Simulation summary

Q: What does RPBE ΔSCF on r2SCAN+rVV10 geometries give for an I atom (bonded to 3 Ru of the surface) of reacted TiI4 (split into I3Ti (on Ru) and I (on Ru)) on adsorbate-free Ru(0001) (coverage 0.99 per nm²) (remark: its lab check passed, but had no case like this; other products may be lower)?
A: The EB(I 3d5/2) (EF = 0, calibrated to one experimental line) is 620.07 eV.

Task: estimate the DFT-PBEsol result for interstitial N in a stack of amorphous HfO2 between TiN(001) electrodes (2.2 Å from the electrode's outer plane at interface 1, 8.6×10¹³ per cm²) (remark: one site in one model; the defect moves or rebonds away from this site).
Answer: electron transfer to the electrode from the defect (QTAIM/Bader), number of electrons -1.19 and Bader partial charge of N -1.65 e

Q: What does CCSD(T)//ωB97X-D3(BJ) give for the gas-phase ion-pair formation e⁻ + Mg(allyl) → Mg⁺ + allyl⁻ + e⁻ (remark: not checked against measurements)?
A: The thermochemical threshold at 0 K is 7.73 eV.

Task: estimate the DFT (LDA) result for wurtzite Al0.67Sc0.33N alloyed with B at 8.33% of the cation sites ((0001) film at -3% biaxial strain, one quasi-random Al28Sc16B4N48 cell, uniform polarization reversal through the layered hexagonal structure).
Answer: c-axis spontaneous polarization, half the polarization change on switching 118.1 μC cm⁻²

Task: estimate the DD-r2SCAN result for a phosphorus dopant on an aluminum site (P_Al) in corundum (alumina) (net spin 0 μB at charge -2 and 1 μB at charge -3) (remark: a lower electronic state was found; one charge is never the lowest (negative U); such values missed their lab check).
Answer: full width at half maximum of the emission band at 0 K for hole capture at charge -3 0.76 eV

Task: estimate the ωB97M-V/SMD//B3LYP-D4 result for the aqueous cleavage of the Si-N bond of Si(OH)3-NHBH2 (a cluster model of SiBN) by H3PO4 (3 further explicit waters, etchant at 1 mol/L, an alternative to the lowest path found, associative path) (remark: this method missed its lab check; ωB97M-V's Si-N barriers are far below those from measured etch rates).
Answer: Gibbs free energy barrier at 25 °C (largest rise from the reactants or any preceding minimum) 103.1 kJ mol⁻¹

Task: estimate the r2SCAN with semicore states result for an O atom (bonded to 1 In and 2 Ga at 1.87 to 2.29 Å) in low-density a-InGaZnO4 (ρ = 4.75 g/cm³) (defect-free, quenched sample 7) (remark: such values missed their lab check; a learned potential made the glass).
Answer: ¹⁷O quadrupolar coupling constant C_Q 5.35 MHz

Q: What does r2SCAN+rVV10 give for a free-standing (110) film of 8 cation layers cut from polar orthorhombic (Pca21) Hf0.5Zr0.5O2 (polar axis c, Hf and Zr in alternate planes, with 2 H2O taken up on each face per 37 Å² cell) (remark: not checked against measurements)?
A: The tensile surface stress along the 5.06 Å in-plane lattice vector (compression negative) is -1.08 N/m, the surface stress f⊥ (perpendicular to the 5.06 Å cell edge, positive for tension) is -0.91 N/m and the shear surface stress abs(f12) (axis 1 along the 5.06 Å lattice vector) is 0.08 N/m.

Task: estimate the r2SCAN+rVV10 result for the reaction Hacac → C5H8O2* (in which the surface's Si-Si bond parts; Hacac = acetylacetone (enol)) on Si(100)-(2×1), with one H on each dimer atom (1.18 nm² cell).
Answer: O–Si separation at the saddle point for the bond that forms 1.82 Å, C–Si separation at the saddle point for the bond that forms 3.05 Å, Si-Si separation in the transition state, bond broken in the reaction 2.94 Å and lower bound on the magnitude of the imaginary vibrational frequency at the transition state 179 cm⁻¹

Task: estimate the DFT-HSE06 result for a copper interstitial (Cu_i) in bixbyite indium oxide (Ia-3) (in the lowest form on its migration path) (remark: not checked against measurements).
Answer: defect relaxation volume in charge state +1 at EF = E_VBM 11.4 Å3 and V_rel (q = +1, EF = CBM) 17.4 Å3

Task: estimate the r2SCAN + transition-state theory with r2SCAN vibrations result for rhodium silicide (RhSi) (P213) (0.2 at.% excess Si) (remark: this method missed its lab check on diffusion in compounds; a lower path may exist).
Answer: local Arrhenius slope −kB ∂ln D/∂(1/T) at 300 °C for net-transport, non-tracer D of whole formula units 2.81 eV, log10 D of whole formula units (D in cm²/s, net transport, not tracer) at 100 °C -40.0, log10 D of whole formula units (D in cm²/s, net transport, not tracer) at 300 °C -26.7, log10 D of whole formula units (D in cm²/s, net transport, not tracer) at 400 °C -23.0, pre-exponential factor of the net-transport (non-tracer) diffusion coefficient of whole formula units 0.01 cm²/s and Va of Df.u. (net-transport diffusivity of whole formula units, not tracer) 0.43 atomic volumes

Q: What does HSE06 (relaxed in HSE06) give for interstitial O in non-crystalline In-Zn oxide of metal ratio In:Zn = 1:3 (mean over sites) (remark: a learned potential made the glass; not checked against measurements, and a related check on crystals missed; the RPA puts such levels lower in energy)?
A: The (0/-2) thermodynamic transition level below the conduction band edge is 0.57 eV.

Task: estimate the PBE0-D3(BJ) result for gaseous MoO2Cl2(NH3).
Answer: r(Mo-O) between the central atom and the ligand 1.672 Å, d_min(Mo-Cl), central atom to ligand 2.276 Å, r_max(Mo–Cl), central atom to ligand 2.339 Å, r(Mo-N) between the central atom and the ligand 2.296 Å, IAO atomic charge at the Mo centre 1.59 e and q(Mo) of the central atom from Bader analysis 2.53 e

Q: What does scalar-relativistic r2SCAN give for an isolated pair of neutral Sn atoms (lowest electronic state found, the interaction energy over the bare nuclei's repulsion) (remark: not checked against measurements)?
A: The V(r)/[Z₁Z₂e²/(4πε₀r)] at a separation of 0.8 Å is 0.0157, the V(r)/[Z₁Z₂e²/(4πε₀r)] at a separation of 0.9 Å is 0.0113, the V(r)/[Z₁Z₂e²/(4πε₀r)] at a separation of 1 Å is 0.00799, the V(r)/[Z₁Z₂e²/(4πε₀r)] at a separation of 1.1 Å is 0.00557, the V(r)/[Z₁Z₂e²/(4πε₀r)] at a separation of 1.2 Å is 0.00386 and the V(r)/[Z₁Z₂e²/(4πε₀r)] at a separation of 1.3 Å is 0.00268.

Q: What does DFT-r2SCAN give for slip by 1/3[1-100] on (0001) in GaAs (P63mc) (in the glide set) (remark: not checked against measurements)?
A: The unstable stacking fault energy γ_usf with relaxation only normal to the slip plane is 1305 mJ/m², the fractional slip displacement at the energy maximum, relaxed only along the plane normal is 0.5, the ideal shear strength (atoms relaxed only normal to the slip plane) is 18.69 GPa and the γ-surface energy at the full slip vector, atoms relaxed only perpendicular to the slip plane is -37.2 mJ/m².

Task: estimate the transition-state theory on HSE06-D3(BJ)//r2SCAN+rVV10 result for the ligand transfer F* + SiBr4 → Br* + SiFBr3, which hands Br to a top Zn atom (originally bonded to 4 F and 1 O) on fluorinated wurtzite ZnO (10-10) surface with an F coverage of 11.9 nm⁻² (1.34 nm² cell) (remark: r2SCAN+rVV10 missed its lab check on barriers; the surface is metastable, as it has a lower form).
Answer: log10 of the reaction rate per free site (s⁻¹) from the gas at 1 Torr and 150 °C 2.3, log10 of the reaction rate per free site (s⁻¹) from the gas at 1 Torr and 250 °C 2.0, log10 of the reaction rate per free site (s⁻¹) from the gas at 1 Torr and 350 °C 1.7, log10(k/s⁻¹) from the adsorbed state at 150 °C 7.0, log10(k/s⁻¹) from the adsorbed state at 250 °C 8.0 and log10(k/s⁻¹) from the adsorbed state at 350 °C 8.7

Task: estimate the r2SCAN+rVV10 result for perovskite-type SrTiO3 in which barium replaces 4 of the strontium atoms in 8 formula units (one quasi-random cell, stress-free, space group Cc, pseudocubic axes a ≤ b ≤ c) (remark: not checked against measurements).
Answer: lattice constant a 3.947 Å, unit-cell dimension b 3.947 Å, c-axis length 3.957 Å, cell volume divided by the number of formula units 61.64 Å3, average bond angle at anions shared by neighboring octahedra 174.0 ° and maximum absolute deviation of the lattice angles α, β, γ from 90° 0.1 °

Q: What does ωB97M-V/SMD//B3LYP-D4 with no outer waters give for [MoO2(C6H5O7)(OH)]2− in water (distorted octahedral, singlet, ligand bound by 1 alcohol O and 2 carboxyl O, protonated at carboxyl O; ligand, in any protonation state: citrate)?
A: The HOMO eigenvalue is -9.805 eV, the LUMO eigenvalue (state may have diffuse character) is 0.513 eV, the solvation free energy (continuum model) is -704.0 kJ mol⁻¹ and the dipole moment (origin at the center of mass) is 3.68 D.

Task: estimate the DFT-HSE06 result for wurtzite AlN co-doped with Ca (16.7% of cation sites) and V (8.33% of cation sites) (stress-free, one quasi-random Al36Ca8V4N48 cell, single domain) (remark: the same calculation in r2SCAN+rVV10 missed its lab check).
Answer: d33 piezoelectric coefficient 8.1 pm/V, d31 piezoelectric coefficient -3.3 pm/V, d15 piezoelectric coefficient -4.2 pm/V and effective piezoelectric coefficient d33,f of a clamped film along c 5.33 pm/V

Task: estimate the optB88-vdW//rev-vdW-DF2 result for the elementary step Ir(CH2CHCH2)(CO)3* + H* → Ir(CO)3* + CH3CHCH2* on Ir(211) (remark: the same calculation in rev-vdW-DF2 missed its lab check; a lower minimum lies just before the saddle; only an estimate, as no saddle converged).
Answer: barrier height from the separately adsorbed reactants 0.53 eV

Task: estimate the PBEsol + Boltzmann transport with a constant relaxation time result for YPd2O4 (I41/a) (r2SCAN structure) (remark: the same calculation in r2SCAN missed its lab check on Hall coefficients for a constant mean free path; the mean Hall coefficient's sign depends on the scattering that is assumed; so anisotropic that a polycrystal's value can lie far from the mean).
Answer: ordinary RH at 295 K (H ∥ a, low-field limit, negative if electron-like) -4.18 ×10⁻¹⁰ m³/C, weak-field ordinary Hall constant at 295 K for a c-axis field (positive if hole-like) 0.235 ×10⁻¹⁰ m³/C and ordinary ⟨RH⟩ (295 K, B → 0, orientation average) -2.71 ×10⁻¹⁰ m³/C

Task: estimate the PBEsol on r2SCAN+rVV10 geometries result for an unsupported (001) nanosheet comprising 6 cationic layers of orthorhombic Pca21-HfO2 (polar axis c, at -3% biaxial strain, with 1 × (OH⁻ added on the positive face and H⁺ added on the negative face) per 25 Å² cell) (remark: not checked against measurements; sensitive to the arrangement of H).
Answer: vacuum level difference between the polar faces (positive minus negative) -0.57 eV

Task: estimate the PBEsol ΔSCF on r2SCAN+rVV10 geometries result for a surface Si atom (bonded to 3 N, and to N of the adsorbate; 0.2 Å below the adsorbate-free surface's top heavy atom) beside intact adsorbed HNMe2 on bare (0001) face of beta-Si3N4 (coverage 0.67 per nm²) (remark: its lab check passed, but had no case like this; the surface is metastable, as it has a lower form).
Answer: Si 2p3/2 BE (vs. E_vac of the adsorbate-free surface, one-point calibration to experiment) 106.79 eV and XPS chemical shift of Si 2p3/2 from the substrate component 0.07 eV

Task: estimate the r2SCAN ΔSCF on HSE06 geometries result for a Si atom (bonded to 4 N at 1.73 to 1.84 Å and 1 H at 1.77 Å; 1.0 Å into the amorphous Si3N4 from the interface) in a stack of Si3N4-on-GaN heterostructure with (1-100) substrate orientation (remark: atoms' shifts narrowly missed their lab check; one small model of the interface; the frozen core made Si's shifts 12% too large in test molecules).
Answer: Si 2p XPS peak shift towards higher binding energy from the average position inside the amorphous Si3N4 -0.27 eV